Calculated properties

In experiments on CuInTe2 (I-42d), the formation enthalpy is -107.1 kJ/mol.
Q: What does LDA give for CuInTe$_{2}$ (R3m) (remark: doubtful: it includes the strain energy of another functional's geometry)?
A: The formation enthalpy is -0.16 eV/atom.

Task: estimate the PET-OMAD-S (machine-learned potential) result for ScTiCu4ZnAl (P4/mmm).
Answer: formation enthalpy -0.31 eV/atom

Q: What does HSE06 give for BAl$_{3}$P$_{2}$Sb$_{2}$ (Cm)?
A: The formation enthalpy is -0.16 eV/atom.

Q: What does RPA@r²SCAN give for TiZnGa (P$\bar{6}$m2)?
A: The formation enthalpy is -0.35 eV/atom.

Q: What does r2SCAN give for In$_{3}$Al$_{2}$NAs$_{4}$ (R3m)?
A: The formation enthalpy is -0.37 eV/atom.

Task: estimate the MACE-MPA-0 (machine-learned potential) result for La$_{2}$SbO$_{2}$ (I4/mmm).
Answer: formation enthalpy -2.84 eV/atom

Q: What does MS-B86bl give for CaFeBiHfO$_{6}$ (R3) (remark: not the ground state)?
A: The formation enthalpy is -2.13 eV/atom.

Q: What does HSE06 give for Mg$_{3}$Zn$_{2}$Ag$_{3}$ (P$\bar{6}$2m) (remark: doubtful: it includes the strain energy of another functional's geometry)?
A: The formation enthalpy is -0.09 eV/atom.